α-cristobalite SiO2(101) surface with 2.4 trimethylsiloxy and 2.4 OH groups per nm², band of the antisymmetric deformation of CH3 bonded to Si (6 modes per cell) at the reacting site after the step O-H* + HfCl4 → O-HfCl3* + HCl, cell covering 1.6 square nanometres by rev-vdW-DF2 (remark: such values missed their lab check in r2SCAN+rVV10; one of several forms of this termination; the product may have lower forms) => mean harmonic wavenumber weighted by IR intensity 1404 cm⁻¹
Si(110) covered with hydrogen except at the reacting site, band of the bend of SiH bonded to Ge and two Si (2 modes per cell) at the reacting site after the step SiH3CH3(g) → SiH2CH3* + H* (at two bonded surface atoms (bare Ge and bare Ge)), cell covering 1.3 square nanometres by r2SCAN+rVV10 (remark: the product may have lower forms) => mean harmonic wavenumber weighted by IR intensity 633 cm⁻¹, ν̃_harm with H replaced by ²H 474 cm⁻¹
a-InGaZnO4 surface at a coverage of 6.9 OH/nm², band of the Ga-O stretch of O bonded to Ga and Si (the higher in wavenumber of 2 such; one mode per cell) at the reacting site after the step O-H* + O-Si(SiCl3)Cl2* → (O)2Si(SiCl3)Cl* + HCl (earlier: Si2Cl6 binds at O-H and loses Cl as HCl; SiCl3 = trichlorosilyl), cell covering 1.2 square nanometres by rev-vdW-DF2 (remark: such values missed their lab check in r2SCAN+rVV10; one small patch, and a learned potential made the glass; the product may have lower forms) => wave number (harmonic) 571 cm⁻¹